zirconium(IV) silicate (ZrSiO4) (P21/c) / DFT (PBEsol) / average nearest-neighbor distance at the 6-coordinate Si site 1.820 Å